Calculated properties

With r2SCAN, we obtain for a (01-1) slab of triclinic Bi8 In3 Nb4 Ni1 O28 (P1) a surface energy of 0.63 J/m^2.